Ag₁₀Te₄SeS (space group C2)
functional: r2SCAN
energy of formation: -0.04 eV per atom

ScZr2N3 (space group P-3m1)
functional: PBEsol
energy of formation: -2.01 eV per atom

CsSrCl3 (space group P4/mbm)
functional: PET-OMat-S+D3(BJ) (machine-learned potential)
energy of formation: -2.60 eV per atom

Ta₃Nb₄CN₆ (space group P3m1)
functional: GAM
energy of formation: -0.36 eV per atom

Cu₄AlGa₃Se₂Te₆ (space group P1)
functional: r2SCAN
energy of formation: -0.39 eV per atom

YHBrI (space group R3m)
functional: rev-vdW-DF2
energy of formation: -1.62 eV per atom

TiNb₂Mo₆ (space group P3̄1m)
functional: r²SCAN+rVV10
remark: doubtful: it includes the strain energy of another functional's geometry
energy of formation: -0.09 eV per atom

Rh₃CuZn₂ (space group Cmmm)
functional: WC
remark: doubtful: it includes the strain energy of another functional's geometry
energy of formation: -0.20 eV per atom